Q: What does r²SCAN give for the Σ29 (730)[001] symmetric tilt grain boundary in bcc Nb (remark: not checked against measurements)?
A: The bulk cleavage energy on the grain boundary planes is 4.81 J m⁻².

Q: What does r²SCAN give for the (103)[010] symmetric tilt grain boundary in β-Sn (remark: not checked against measurements)?
A: The bulk cleavage energy on the grain boundary planes is 0.88 J m⁻².

Task: estimate the r²SCAN result for the Σ9 (111)/(-1-15)[1-10] asymmetric tilt grain boundary in rock-salt HfN (remark: not checked against measurements).
Answer: bulk cleavage energy on the grain boundary planes 4.60 J m⁻²

Task: estimate the r²SCAN result for Σ3 [1-10] tilt ATGB in fcc Ag with (11-1) and (-1-15) terminating planes (remark: not checked against measurements).
Answer: bulk cleavage energy on the grain boundary planes 2.02 J m⁻²

Task: estimate the r²SCAN result for the Σ99 (771)[1-10] symmetric tilt grain boundary in rock-salt TiN (remark: not checked against measurements).
Answer: bulk cleavage energy on the grain boundary planes 6.01 J m⁻²

Task: estimate the r²SCAN result for the Σ83 (735)[11-2] symmetric tilt grain boundary in diamond-cubic Ge (remark: not checked against measurements).
Answer: bulk cleavage energy on the grain boundary planes 2.36 J m⁻²

Task: estimate the r²SCAN result for symmetric [1-100] tilt GB on the (11-23) plane in hcp Hf (remark: not checked against measurements).
Answer: bulk cleavage energy on the grain boundary planes 4.39 J m⁻²

Q: What does r²SCAN give for the Σ17 (223) twin boundary in B20 CoSi (remark: not checked against measurements)?
A: The bulk cleavage energy on the grain boundary planes is 4.90 J m⁻².

Task: estimate the r²SCAN result for monoclinic HfO2 with a (211) twin boundary (remark: not checked against measurements).
Answer: bulk cleavage energy on the grain boundary planes 4.29 J m⁻²

Q: What does r²SCAN give for the (33-64) twin boundary of WC-structured TaN (remark: not checked against measurements)?
A: The bulk cleavage energy on the grain boundary planes is 7.00 J m⁻².

Q: What does r²SCAN give for the (50-52) twin boundary of WC-structured MoP (remark: not checked against measurements)?
A: The bulk cleavage energy on the grain boundary planes is 4.53 J m⁻².

Q: What does r²SCAN give for the Σ = 3 [1-10] (11-1)//(-1-15) asymmetrical tilt boundary in NaCl-type ZrN (remark: not checked against measurements)?
A: The bulk cleavage energy on the grain boundary planes is 4.86 J m⁻².

Task: estimate the r²SCAN result for the (32-52) twin boundary in hcp Zr (remark: not checked against measurements).
Answer: bulk cleavage energy on the grain boundary planes 3.64 J m⁻²

Q: What does r²SCAN give for the Σ99 (771)[1-10] symmetric tilt grain boundary in fcc Au (remark: not checked against measurements)?
A: The bulk cleavage energy on the grain boundary planes is 2.14 J m⁻².

Q: What does r²SCAN give for the Σ49 (9-14)[11-2] symmetric tilt grain boundary in bcc Ta (remark: not checked against measurements)?
A: The bulk cleavage energy on the grain boundary planes is 5.61 J m⁻².

Q: What does r²SCAN give for the Σ9 (114)[1-10] symmetric tilt grain boundary in diamond-cubic C (remark: not checked against measurements)?
A: The bulk cleavage energy on the grain boundary planes is 13.32 J m⁻².

Q: What does r²SCAN give for the bcc Fe Σ11[1-10](113) symmetric tilt GB (remark: not checked against measurements)?
A: The bulk cleavage energy on the grain boundary planes is 5.17 J m⁻².

Q: What does r²SCAN give for the Σ5 (430)/(100)[001] asymmetric tilt grain boundary in fluorite CoSi2 (remark: not checked against measurements)?
A: The bulk cleavage energy on the grain boundary planes is 4.70 J m⁻².

Q: What does r²SCAN give for the Σ19 (116)[1-10] symmetric tilt grain boundary in fcc Al (remark: not checked against measurements)?
A: The bulk cleavage energy on the grain boundary planes is 2.24 J m⁻².

Task: estimate the r²SCAN result for the Σ73 (981)[-111] symmetric tilt grain boundary in fcc Ir (remark: not checked against measurements).
Answer: bulk cleavage energy on the grain boundary planes 6.29 J m⁻²

Q: What does r²SCAN give for the Σ31 (651)[-111] symmetric tilt grain boundary in diamond-cubic Si (remark: not checked against measurements)?
A: The bulk cleavage energy on the grain boundary planes is 3.41 J m⁻².

Q: What does r²SCAN give for the (411) twin boundary in rutile SnO2 (remark: not checked against measurements)?
A: The bulk cleavage energy on the grain boundary planes is 3.44 J m⁻².